the manganese indium aluminum sulfide MnInAlS₄ (I-4) was studied in r2SCAN, where its E(VB) − E(VB−1) in the spin channel of the valence-band maximum equals 0.20 eV.